formula	symmetry	case	functional	remark	surface energy [J/m²]
Ag2CuSn	P21/m	(010) surface, 4.5 Å film	PET-MAD-S 1.6 (machine-learned potential)	-	0.80
TaNbAsP (010) surface	#44	thickness t = 5.1 Å	SevenNet-0 (machine-learned potential)	-	1.88
PdAl2 intermetallic	#225	(111) facet, thickness t = 6.9 Å	DFT (PBEsol)	doubtful: it includes the strain energy of another functional's geometry	1.26
rock-salt ScN (001) surface	#225	thickness t = 11.3 Å	LAK	doubtful: it includes the strain energy of another functional's geometry	1.30